slab model of the monoclinic Hf0.5Zr0.5O2 (011) surface (P21/c, free-standing, 8 cation layers), 1 H2O adsorbed on each side of the slab per 38 Å² cell, alternating Hf and Zr cation planes | r²SCAN+rVV10 (remark: not checked against measurements) | average bond length in cation layer 1 from the surface (averaged over both surfaces) 2.091 angstrom | average bond length in cation layer 2 from the surface (averaged over both surfaces) 2.132 angstrom | average bond length in cation layer 3 from the surface (averaged over both surfaces) 2.131 angstrom | average bond length in cation layer 4 from the surface (averaged over both surfaces) 2.132 angstrom
T-phase (P42/nmc) ZrO2 (110) film with 4 layers of metal ions and vacuum on both sides, indexed with a = 3.6 Å, b = 3.6 Å, c = 5.2 Å, no adsorbates, symmetry imposed | r²SCAN+rVV10 (remark: not checked against measurements; keeps its phase only while its symmetry is held) | average bond length in cation layer 1 from the surface (averaged over both surfaces) 2.090 angstrom | average bond length in cation layer 2 from the surface (averaged over both surfaces) 2.148 angstrom
vacuum-separated HfO2 (101) slab containing 8 cation planes and constructed from the non-centrosymmetric orthorhombic structure (space group Pca2_1), [001] polar axis, adsorbate-free, equilibrium in-plane lattice, areas and face polarity taken before relaxation | r²SCAN+rVV10 (remark: not checked against measurements; the film left that phase as it relaxed, and what it became depends on the search) | bond length averaged over cation layer 1 counting inward from the face toward which the polarization points 2.064 angstrom | bond length averaged over cation layer 2 counting inward from the face toward which the polarization points 2.121 angstrom | bond length averaged over cation layer 3 counting inward from the face toward which the polarization points 2.128 angstrom | bond length averaged over cation layer 4 counting inward from the face toward which the polarization points 2.124 angstrom | bond length averaged over cation layer 5 counting inward from the face toward which the polarization points 2.124 angstrom | bond length averaged over cation layer 6 counting inward from the face toward which the polarization points 2.128 angstrom
substrate-free ultrathin film of anatase-type TiO2 (parent space group I41/amd, (100) orientation, 8 cation layers), double-sided adsorption, 2 H2O per side per (2×1) cell of 72 Å² | r²SCAN+rVV10 (remark: not checked against measurements) | average bond length in cation layer 1 from the surface (averaged over both surfaces) 1.913 angstrom | average bond length in cation layer 2 from the surface (averaged over both surfaces) 1.948 angstrom | average bond length in cation layer 3 from the surface (averaged over both surfaces) 1.942 angstrom | average bond length in cation layer 4 from the surface (averaged over both surfaces) 1.946 angstrom
(11-20) slab in vacuum with 5 cation layers cleaved from bulk wurtzite GaN (space group P6_3mc), before adsorption | r²SCAN+rVV10 (remark: not checked against measurements) | average bond length in cation layer 1 from the surface (averaged over both surfaces) 1.869 angstrom | average bond length in cation layer 2 from the surface (averaged over both surfaces) 1.945 angstrom | average bond length in cation layer 3 from the surface (averaged over both surfaces) 1.961 angstrom
(11-20) slab in vacuum with 10 cation layers cleaved from bulk wurtzite ZnO (space group P6_3mc), each surface carrying 1 added H2O per 29 Å² | r²SCAN+rVV10 (remark: not checked against measurements) | average bond length in cation layer 1 from the surface (averaged over both surfaces) 1.944 angstrom | average bond length in cation layer 2 from the surface (averaged over both surfaces) 1.974 angstrom | average bond length in cation layer 3 from the surface (averaged over both surfaces) 1.970 angstrom | average bond length in cation layer 4 from the surface (averaged over both surfaces) 1.969 angstrom | average bond length in cation layer 5 from the surface (averaged over both surfaces) 1.969 angstrom